Calculated properties

c-In2O3, In-site Fe, charge +1, spin 2, on the In site with 6 O at a mean 2.19 Å, about C2 symmetry, nucleus: In with 6 O at 2.12 to 2.29 Å, 3.33 Å from the atom with the most spin, mean of 2 alike
functional: DD-PBE0 on HSE06 geometries
remark: the sign means little, as η is near 1
indium-115 quadrupole coupling constant eQV_zz/h: 121 MHz

ZnGaInO4 (P2/m), N–F complex (N_O–F_O), Ga and Zn ordered in rows, charge +1, spin 1/2, on the O site with 2 Ga and 2 Zn at a mean 2.03 Å and the O site with 3 In and 1 Zn at a mean 2.12 Å, about Cs symmetry, nucleus: In with 5 O at 2.10 to 2.20 Å and 1 F at 2.30 Å, 3.3 Å from the atom with the most spin
functional: HSE
indium-115 quadrupole coupling constant eQV_zz/h: 183 MHz
EFG asymmetry parameter η: 0.05
spin-up minus spin-down electron count in the atom's Voronoi cell: -0.001 electrons
Ns↑ − Ns↓ in the atom's PAW sphere: -0.001 electrons
atomic p spin population ρp (PAW sphere): -0.001 electrons